Calculated properties

AlCu2FeO4 (P-3m1) / r2SCAN+rVV10 / calculated band gap: 0.4 eV